DFT results

With GGA-PBEsol, we obtain for randomly distributed substitutional Ge on Ta sites in tantalum (Ta) (space group Im-3m) (N_defects/N_sites = 3.0/100) a shortest Ge–Ge distance of 3.17 Å, a minimum interatomic distance r_min for Ge-Ta pairs of 2.73 Å and a shortest Ta–Ta distance of 2.76 Å.